DFT results

| Crystal | Symmetry | Functional | Result |
|---|---|---|---|
| InBrCl4 | #15 | r2SCAN+rVV10 | m*_DOS,h 8.2 m0; effective density of states at the valence band edge at 300 K 5.9e+20 cm⁻³; energy separation ΔE to the next valence band 0.00 eV |
| TmTbS2Br2 | #25 | r2SCAN+rVV10 | m*_DOS,h 1.2 m0; effective density of states at the valence band edge at 300 K 3.4e+19 cm⁻³; energy separation ΔE to the next valence band 0.02 eV |
| C24H16Cd2N18 | #2 | r2SCAN+rVV10 | m*_DOS,h 13 m0; effective density of states at the valence band edge at 300 K 1.2e+21 cm⁻³; energy separation ΔE to the next valence band 0.03 eV |
| FeTe (ferrous telluride) | #67 | r2SCAN+rVV10 | m*_DOS,h 2.6 m0; effective density of states at the valence band edge at 300 K 1e+20 cm⁻³; VB1–VB2 splitting in the spin channel of the VBM 0.86 eV |